First-principles data

crystal, symmetry, theory, shear modulus [GPa], Young's modulus [GPa]
PaAl₃, No. 221, r²SCAN, 67, 165
MoNiSi, No. 63, r²SCAN, 146, 370
RbMgAlF6, Imma, r²SCAN, 41, 102
LaAuSn, P63mc, r²SCAN, 36.3, 94
Th2(CN2)N2, C2/m, r2SCAN+rVV10, 19.5, 52.3
Hf₃Ir₂Pt₇, No. 123, r²SCAN, 122.6, 318
YPtSb, F-43m, r²SCAN, 53, 136
K₂AuPSe₄, No. 11, r2SCAN+rVV10, 8.3, 21.8
BeBON, No. 160, GGA-PBE, 236, 552
Ni₉Al₂O₁₂, No. 12, r2SCAN+U, 109, 277
orthorhombic perovskite NaZnF₃, -, r²SCAN, 35, 92
ErScIr₄Si₄, No. 51, GGA-PBE, 54.7, 150
Tm6MnBi2, P-62m, r²SCAN, 34, 86
GaNbO4, P2/c, r²SCAN, 82.2, 219
AlOBr, No. 59, r2SCAN+rVV10, 36, 88
CsCe₃Br₁₀, No. 225, r2SCAN+U, 14, 38
CrGe, No. 198, r²SCAN, 70.6, 161
NiZnGe, No. 139, r²SCAN, 46, 123
BaBe₄O₅, No. 12, r²SCAN, 102, 247
La₃RhAu₄Zn, No. 38, r²SCAN, 17, 47
HgB₂O₃, No. 2, r2SCAN+rVV10, 28.1, 68.6
EuRhSi, No. 129, r²SCAN, 50.7, 123
Lu₂MgSe₄, No. 65, r²SCAN, 42, 102
V₄IrPtB₄, No. 71, r²SCAN, 132, 342
NaUF₆, No. 148, r2SCAN+rVV10, 11, 27
MgCo₂P₂, No. 139, r²SCAN, 77, 199
Cs₂KRhF₆, No. 225, r²SCAN, 20, 50
Eu₄Be₃Ge₃F₂, No. 160, r²SCAN, 52.9, 125
MoAlSi, No. 151, r²SCAN, 131.4, 320
NaPdPtZn₃, No. 191, r²SCAN, 40, 103
TaCoSi, No. 62, r²SCAN, 150, 377
VCr₂B₂C, No. 65, r²SCAN, 211, 505